| crystal | space group | system | observed | functional | result |
|---|---|---|---|---|---|
| H2Hg2NbS4Ta | #187 | - | - | r²SCAN+rVV10 | formation energy -0.78 eV per atom |
| SrCu2SiTe4 | I-42m | - | - | HSE | formation energy -0.57 eV per atom |
| O2W | #19 | - | O2W (P21/c): density 11.05 g/cm³ | r²SCAN+U | density 10.96 g/cm³ |
| Ag2GaInO4 | #164 | - | - | r²SCAN | volume 13.3 Å³ per atom |
| B4RuW | #187 | (10-11)-oriented surface | - | r²SCAN | surface energy 2.98 J/m² |
| Al2PbTe4 | #56 | temperature: 600, bands: hse06, carriers: holes, doping: 19 | - | perturbation theory (r²SCAN) | electronic permittivity, as AMSET was given it 8.5 |
| LaRhC2 | P41 | - | - | HSE | theoretical band gap 0.19 eV |
| SrY2Te3 | P63/mmc | - | - | r²SCAN, from the Fermi surface | mean plasma frequency 3.07 eV |
| PtSSi | #61 | - | - | Boltzmann equation in the hybrid HSE06 | share of the lattice thermal conductivity that is tunnelling between modes at 300 K by the Boltzmann equation in HSE06 0.30 %; ratio of the best direction's lattice thermal conductivity to the worst's at 300 K by the Boltzmann equation in HSE06 2.09; lattice thermal conductivity in its worst direction at 300 K by the Boltzmann equation in HSE06 21.10 W/(m K); mean width of the phonons, as a share of their frequency, at 300 K by the Boltzmann equation in HSE06 0.24 %; mean lattice thermal conductivity in HSE06 at 300 K 34.7 W/(m K) |
| B4Pr | #127 | - | - | linear response in r²SCAN | electron-phonon coupling λ 0.17 |
| B4CTi2Zr | #166 | - | - | r²SCAN | formation energy -1.04 eV per atom |
| B2F8Sn | #87 | - | - | HSE06+D3 | volume 15.7 Å³ per atom |
| Cu2O6PbW | #61 | - | - | r²SCAN+U | shear modulus 30 GPa; Young's modulus 77 GPa |
| FePd | #129 | (103)-oriented surface | - | r²SCAN | surface energy 1.80 J/m² |
| Al5GaMn4 | #12 | - | - | r²SCAN+DMFT at 600 K with a fixed double counting, paramagnetic, with an assumed rate for phonons | resistivity at 600 K by DMFT 195 μΩ cm; Seebeck coefficient at 600 K by DMFT -4 μV/K |
| Si5C2N4 | P31m | temperature: 300, grain: 20 | - | Boltzmann equation in PET-MAD, on a structure that the potential relaxed and DFT didn't | mean lattice thermal conductivity at 300 K by the Boltzmann equation in a learned potential 182.77 W/(m K); lattice thermal conductivity in its best direction at 300 K by the Boltzmann equation in a learned potential 195.52 W/(m K); lattice thermal conductivity in its worst direction at 300 K by the Boltzmann equation in a learned potential 176.39 W/(m K); ratio of the best direction's lattice thermal conductivity to the worst's at 300 K by the Boltzmann equation in a learned potential 1.11; mean lattice thermal conductivity with one isotope of each element at 300 K by the Boltzmann equation in a learned potential 190.01 W/(m K); mean width of the phonons, as a share of their frequency, at 300 K by the Boltzmann equation in a learned potential 0.19 % |